Computed values

At the r²SCAN+rVV10 level, RbNb3O2N4 (P-1) shows a bulk modulus of 76 GPa.
At the r²SCAN level, cubic VOs (Pm-3m, no. 221) (no spin) shows a bulk modulus of 313 GPa.
According to r²SCAN, tetragonal GdFePO (P4/nmm, no. 129) has a bulk modulus of 90 GPa.
At the GGA-PBE level, Sm3Ni5Zn (P-3m1) shows a bulk modulus of 101 GPa.
According to GGA-PBE, trigonal cadmium metaarsenate (P-31m, no. 162) has a bulk modulus of 128 GPa.
At the GGA-PBE level, tetragonal YRe4B4 (P4_2/n, no. 86) shows a bulk modulus of 257 GPa.
At the GGA-PBE level, CrSi (P213) shows a bulk modulus of 194 GPa.
At the r²SCAN+U level, rhombohedral cobalt zirconium hexafluoride shows a bulk modulus of 11 GPa.